First-principles data

* α-Ge, tin–fluorine complex (Sn_Ge–F_i), defect charge -1, lattice constants taken from experiment: r2SCAN (remark: such values missed their lab check; one k-point can split like atoms by about 0.3 eV) average change in germanium 2p binding energy from its perfect-crystal value for 3 atoms 2.5 Å from the defect center (initial-state approximation) -0.50 eV, average change in germanium 2p binding energy from its perfect-crystal value for 3 atoms 3.1 Å from the defect center (initial-state approximation) -0.28 eV, average change in germanium 2p binding energy from its perfect-crystal value for 3 atoms 3.7 Å from the defect center (initial-state approximation) -0.27 eV, ΔEB(Ge 2p) w.r.t. perfect bulk (initial-state approx., 1 atom, 3.8 Å from defect center) -0.47 eV, average change in germanium 2p binding energy from its perfect-crystal value for 4 atoms 4.2 Å from the defect center (initial-state approximation) -0.21 eV, average change in germanium 2p binding energy from its perfect-crystal value for 3 atoms 5.4 Å from the defect center (initial-state approximation) -0.34 eV
* zincblende SiGe in F-43m, rhodium at the silicon position, ordered alloy, charge state -1: r2SCAN (remark: such values missed their lab check; metastable, as the same atoms form a lower defect; one k-point can split like atoms by about 0.3 eV) ΔEB(Ge 2p) w.r.t. perfect bulk (initial-state approx., 1 atom, 2.3 Å from defect center) -0.77 eV, initial-state Ge 2p core-level binding-energy shift relative to the perfect crystal (single atom 2.4 Å from the defect center, lower value of the 2 inequivalent sites at that distance) -1.00 eV, average initial-state Ge 2p core-level shift (CLS, binding-energy scale) from pristine bulk for 2 atoms in the shell 2.4 Å from the defect center, higher in value of the shell's 2 environments -0.32 eV